With MACE-MPA-0 (machine-learned potential), we obtain for lead scandium tantalate (Pb2ScTaO6) [P4/mmm, No. 123] a minimum optical phonon frequency ω_min at the Γ point (imaginary modes negative) of -142.1 1/cm.